First-principles data

HfZrCu2Si4 [P4mm, #99], +2% biaxial strain parallel to (001), zero out-of-plane strain by GGA-PBE => mean density of states in a window of roughly ±0.2 eV centred on EF 0.408 states/eV per atom, strain-induced change in total energy 11.70 meV per atom, average in-plane normal stress (+ tensile, − compressive) 5.882 GPa